DFT results

Formula; Space group; System; Theory; Remark; Result
zinc-blende Si0.5Ge0.5; -; interstitial silicon (Si(i)), an ordered alloy, charge -1, spin 1/2, about C1 symmetry, nucleus: Si with 4 Ge at 2.38 to 2.40 Å, 5.17 Å from the atom with the most spin, the higher in isotropic coupling's size of 2 such; PBEsol on HSE06 geometries; "the state is in doubt; probably depends on the cell's size"; net unpaired spin inside the atomic Voronoi polyhedron 0.011 electrons
Si(100) (2×1) reconstructed surface with every dimer atom capped by one H; -; reaction Si-H* + HfCp2Cl2 → Si-Hf(C5H5)Cl2* + CpH (HfCp2Cl2 = dichlorobis(cyclopentadienyl)hafnium), 1.18 nm² surface unit cell; ωB97M-V//r²SCAN+rVV10; not checked against measurements; "ΔE_rxn (separated reactants → adsorbed products) 0.74 eV; ΔE_rxn (separated reactants → separated products) 0.90 eV; ΔE_des (gaseous product) 0.16 eV"
amorphous Al2O3 surface at a coverage of 7.2 OH per nm²; -; "surface Al atom (bonded to 5 O, and to N of the adsorbate; 1.9 Å below the adsorbate-free surface's top heavy atom) beside intact adsorbed MeNH2, θ = 0.90 nm⁻²"; r²SCAN on r²SCAN+rVV10 geometries; "one small patch, and a learned potential made the glass; the surface is metastable, as it has a lower form"; "Bader effective charge of aluminum in the ground state 2.51 e; Bader charge on Al in the core-hole state, including the charge of the hole 2.94 e"
wurtzite AlN; P63mc; Be on Al's site next to a vacancy of Al, net spin 1 μB at charge +1 and 0 μB at charge 0, in a metastable form at charge +1; HISS + one-dimensional multiphonon theory with HSE06 coupling; "the same atoms are lower as another defect; may be a broken-symmetry spin state; the spin is unsure; near or past the s-wave limit, so it only shows fast capture; such values missed their lab check badly, and real capture can be far faster"; direct non-radiative multiphonon capture cross-section for holes at 300 K, defect initially in charge state 0 4e-14 cm²
calcium and silicon co-doped AlN, hexagonal BN-like polymorph with planarity enforced, 4.17% and 4.17% of cation sites respectively; -; cell and ions relaxed to zero stress, single Al44Ca2Si2N48 SQS cell; DFT-r2SCAN; the same calculation in HSE06 missed its lab check; computed electronic band gap (counting any defect levels) 3.6 eV
reaction Ru(EtCp)* + H* → Ru* + EtCpH* on Ru(0001); -; EtCpH: 1-ethylcyclopentadiene; harmonic transition-state theory on RPBE//rev-vdW-DF2; "the saddle has no imaginary mode on a rigid slab; the saddle is only one stage's, and another may be higher; DFT didn't follow the whole path"; "log10 of the forward rate constant in site⁻¹ s⁻¹ at 200 °C and unit coverages -13.4; log10 of the forward rate constant in site⁻¹ s⁻¹ at 300 °C and unit coverages -9.1; log10 of the forward rate constant in site⁻¹ s⁻¹ at 400 °C and unit coverages -6.0; log10 of the reverse rate constant in s⁻¹ at 300 °C, per site at unit coverages 4.7"
RhSi; Pnma; H migration by the interstitial mechanism, at the highest saddle for diffusion in three dimensions, H next to 1 Rh and 1 Si; DFT-r2SCAN; rough, from a coarse k-mesh; Ω_rel 3.0 Å3
amorphous InZnO_x (In/Zn = 1/5); -; "O atom (bonded to 4 Zn; to 5 Zn without the defect; 2.96 Å from the defect) at an O vacancy (charge 0; the missing O was bonded to 4 Zn; nearest metals Zn at 1.4 Å, Zn at 1.7 Å, Zn at 2.1 Å, Zn at 2.5 Å and Zn at 3.6 Å)"; DFT-r2SCAN; "not checked against measurements; a learned potential made the glass; with the core hole its sign may differ"; "initial-state O 1s core-level binding energy shift relative to the O average in the defect-free film 0.13 eV; initial-state chemical shift of the O 1s XPS binding energy from the same atom's defect-free value -0.07 eV"